Calculated properties

At the r2SCAN on HSE06 geometries level, a vacant oxygen site complexed with a lanthanum-on-hafnium substitution in HZO (Pc) (polar orthorhombic phase, Hf and Zr in alternate (001) planes, charge 0, spin 1/2, on the O site with 2 Hf and 1 Zr at a mean 2.11 Å, about C1 symmetry, nucleus: O with 2 Hf at 2.12 to 2.24 Å and 2 Zr at 2.15 to 2.20 Å, 2.2 Å from the atom with the most spin) shows an e²qQ/h for ¹⁷O of -1.26 MHz and an integrated spin magnetization in the atom's Voronoi volume of 0.011 electrons.

According to HSE06 on r2SCAN geometries, a Zn atom (bonded to 4 O; 2.87 Å from the defect) at an O vacancy (charge +2; the missing O was bonded to 2 In and 1 Ga; nearest metals Ga at 2.3 Å, In at 2.5 Å, In at 2.6 Å, Zn at 2.9 Å and In at 3.1 Å) in amorphous In-Ga-Zn-O (In:Ga:Zn = 3:2:1) (remark: such values missed their lab check; a learned potential made the glass; the sign means little, as η is near 1) has a ⁶⁷Zn quadrupolar coupling constant C_Q of -9.5 MHz.

At the HSE06 hybrid DFT level, a zinc-on-aluminum substitution complexed with a carbon-on-nitrogen substitution in wurtzite aluminum nitride (charge -1, spin 1/2, about C3v symmetry, nucleus: C with 3 Al at 1.91 Å and 1 Zn at 2.12 Å, part of the defect and with the most spin) shows an A_iso(¹³C) of 23.6 MHz, a b(¹³C) (where A∥ = a + 2b) of 52.4 MHz, an integrated spin magnetization in the atom's Voronoi volume of 0.597 electrons, a spin-up minus spin-down s occupation in the atom's PAW sphere of 0.013 electrons and a p-projected spin magnetization within the atom's PAW sphere of 0.294 electrons.

At the r2SCAN+rVV10 level, the reaction Y-O + H2 → Y-H + H-O of one molecule with one Y-O bond in non-crystalline Y2O3 (at one 2.29 Å bond picked as typical, with the attacked Y bonded to 6 O, and the leaving O to 4 Y at angles of 99°, 114° and 120° to the bond, in the product) (remark: a learned potential made the glass; other bonds change too; the molecule splits at another bond first; the attacked bond doesn't fully break) shows a d(Y–O) between the attacked and leaving atoms of 2.60 Å, a r(Y_attacked–H_mol) for the molecule's attacking atom of 2.21 Å, an attacking hydrogen–transferred hydrogen separation of 3.39 Å and a distance d(O–H) between the leaving and transferred atoms of 1.04 Å.

At the DD-PBE0 on HSE06 geometries level, La on Hf's site next to W on Hf's site in monoclinic HfO2 (P21/c) (charge -2, spin 3/2, about C1 symmetry, nucleus: Hf with 7 O at 2.04 to 2.23 Å, 3.35 Å from the atom with the most spin) (remark: hardly checked against measurements for such a metal; the isotropic part lacks core polarization) shows a ¹⁷⁷Hf isotropic hyperfine parameter a_iso of 4.83 MHz and a dipolar ¹⁷⁷Hf hyperfine coupling constant T (A∥ = a_iso + 2T) of -0.12 MHz.

According to DD-r2SCAN, Cl on C's site next to vanadium (V, which isn't a vacancy) on Si's site in 4H-SiC (P63mc) (on the quasi-cubic site of C and the quasi-cubic site of Si, net spin 1 μB at charge +3 and 2 μB at charge +2) (remark: such barriers missed their lab check, and real ones can be far lower) has a classical barrier for hole capture at charge state +2 (configuration-coordinate diagram) of 0.03 eV and a Marcus hole-capture barrier, q = +2 of 0.02 eV.

According to r2SCAN ΔSCF, an O atom (neighbours In at 2.10 Å (which has 5 O), In at 2.14 Å (5 O), In at 2.20 Å (5 O), In at 2.55 Å (7 O)) in amorphous In-Zn-O with In:Zn = 5:1 (defect-free, quenched sample 3) (remark: not checked against measurements; a learned potential made the glass) has an O 1s core-level binding energy shift relative to the O average in the defect-free film of 0.11 eV.

According to PBE0-D3(BJ)/SMD//B3LYP-D4 with no outer waters, the aqueous conversion of [Sc(C2O4)2(H2O)3]⁻ (pentagonal bipyramidal, singlet, ligand bound by 4 carboxyl O) to [Sc(C2O4)2(H2O)2]⁻ (octahedral, singlet, ligand bound by 4 carboxyl O) (balanced by liquid water; ligand, in any protonation state: oxalate) (remark: not checked against measurements) has a standard Gibbs energy change at 25 °C of -4.3 kJ/mol.

At the PBEsol on r2SCAN geometries level, an iridium-on-silicon substitution in trimolybdenum silicide (Pm-3n) (remark: not checked against measurements) shows an Ir impurity formation energy, referenced to bulk Ir and bulk Si of 1.26 eV.

At the HSE06 on r2SCAN geometries level, a Zn atom (bonded to 5 O; 2.41 Å from the defect) at interstitial H (charge -1; as a hydroxyl; nearest metals Zn at 2.3 Å, Zn at 2.4 Å, Ga at 2.7 Å, Zn at 2.9 Å and Ga at 3.0 Å) in amorphous In-Ga-Zn oxide (In:Ga:Zn = 2:1:3) (remark: such values missed their lab check; a learned potential made the glass; it may ionize in a larger cell; metals trap two of the electrons, and in HSE06 such forms are almost never as stable as charge +1) shows a ⁶⁷Zn quadrupolar coupling constant C_Q of 24.0 MHz.

According to RPBE on rescaled r2SCAN geometries, the bound C–vacancy pair, with the vacancy on the B site, in hafnium diboride (P6/mmm) (C next to 3 B) (remark: not checked against measurements) has a ZPE-uncorrected E_bind(C_i–vacancy) with attraction taken as positive of 5.73 eV and a trapping energy of interstitial carbon at the vacancy (positive if trapping is favourable, including r2SCAN zero-point energy) of 5.78 eV.

According to r2SCAN+rVV10 on r2SCAN geometries, an extra Co atom in amorphous In2O3 (charge -1, Fermi level at mid-gap, mean over cells' lowest sites) (remark: not checked against measurements; a learned potential made the glass; charge or spin leaves the guest in some cells) has a solution energy referenced to bulk Co of 0.55 eV and a dissolution energy with respect to a free Co atom of -4.34 eV.

At the r2SCAN+rVV10 level, anatase TiO2 with 1 Er for Ti and 1 F for O in 16 formula units (lowest arrangement found, stress-free, space group Pm, the ideal anatase cell's axes a ≤ b) (remark: this method missed its lab check; functionals disagree on whether it's polar; the cell is polar, so this may be a frozen ferroelectric's response) shows a wavenumber of the soft transverse optical phonon polarised along a of 248 1/cm, a soft-mode frequency along the b axis of 95 1/cm, a frequency of the soft mode polarized along c of 311 1/cm, a relative weight of the soft mode in the phonon part of the permittivity (E ∥ a) of 0.58, a soft-mode fraction of the ionic dielectric tensor component ε_ion,bb of 0.15 and a fractional soft-mode contribution to ε_ion along c of 0.28.

According to rev-vdW-DF2, the band of the bend of OH bonded to Si (the higher in wavenumber of 2 such; 2 modes per cell) at the reacting site before the step O-H* + O-MoCl4* → (O)2MoCl3* + HCl (earlier: MoCl5 binds at O-H and loses Cl as HCl) on amorphous SiO2 surface carrying 4.1 × 10¹⁴ OH/cm² (1.5 nm² cell) (remark: such values missed their lab check in r2SCAN+rVV10; one small patch, and a learned potential made the glass) has an intensity-weighted band center in the harmonic approximation of 874 1/cm.

According to ωB97M-V//r2SCAN+rVV10, the ligand transfer O* + Htfac → O-H* + tfac* (tfac = trifluoroacetylacetonate), which hands tfac to a top Zr atom (originally bonded to 6 O) on bare monoclinic ZrO2(-111) (1.33 nm² cell) (remark: not checked against measurements) has an E_ads before reaction (negative = bound) of -1.54 eV, an energy of reaction, separated reactants to product of -2.69 eV and an E_product − E_reactants, with the surface in its lowest-energy form found of -2.99 eV.

At the PBEsol ΔSCF on HSE06 geometries level, a Si atom (bonded to 4 N at 1.71 to 1.78 Å; 3.4 Å from the defect's centre; 3.2 Å into the amorphous Si3N4 from the interface at the N face (000-1) of GaN) at an N vacancy (charge +3; 4.0 Å into the amorphous Si3N4 from the interface at the N face (000-1) of GaN) in a stack of Si3N4 on polar-face GaN (remark: atoms' shifts narrowly missed their lab check; one small model of the interface; the frozen core made Si's shifts 12% too large in test molecules) shows a Si 2p BE shift vs. the same atom without the defect of 1.57 eV, a Si 2p core-level shift in the initial-state approximation, with respect to the same atom in the absence of the defect of 1.68 eV and a Si 2p chemical shift due to final-state effects, relative to the same atom in the defect-free system of -0.11 eV.